Calculated properties

Formula; Space group; Case; Functional; Workfunction [eV]
Cu8As(110) slab; I4/mmm; 10.8-Å-thick slab; DFT-LDA; 4.78
ZnCuMg4; -; (100) slab, about 13 Å thick, with cadmium in place of the outermost magnesium; DFT-LDA; 4.27
SrNi3Ge2; P63/mmc; (10-10) surface, 10.4 Å film; DFT (PBEsol); 4.30
AlNi2Mg(110) slab; P4/mmm; 8.1-Å-thick slab; hybrid DFT (HSE06); 4.30
GaZn2Au(110) slab; P4/mmm; 12.3-Å-thick slab; r2SCAN+SOC; 4.36
Ti3C(010) slab; Immm; 12.5-Å-thick slab; hybrid DFT (HSE06); 3.50
ZrMgSb; -; (001) slab, film thickness ~7 Å, plane indexed on the ordered lattice, Y replacing the outermost Mg atoms; DFT (PBEsol); 2.70
TaPd3; Pmmn; (001) surface, 9.7 Å film; r2SCAN+SOC; 4.80
InAu(10-10) slab; P63/mmc; 3.7-Å-thick slab; DFT (r2SCAN); 4.09
CuLa2Si2(010) slab; C2/m; 4.2-Å-thick slab; hybrid DFT (HSE06); 2.44
Cu2Ag5(101) slab; I4/mmm; 11.3-Å-thick slab; DFT (PBEsol); 4.42
ordered Ta0.5Nb0.5N(11-20) slab; P-6m2; 8.8-Å-thick slab; DFT (PBEsol); 4.32
CoScGe(10-10) slab; P-62m; 11.0-Å-thick slab; DFT-LDA; 3.76
Sc2MgBr6; C2/m; two-dimensional structure, 2L; HSE06+D3(BJ); 3.55
ScTi2Ga4; I4/mmm; (101) surface, 16.6 Å film; HISS; 4.64
AlAu2Ca(100) slab; Pnma; 7.5-Å-thick slab; r2SCAN+SOC; 4.23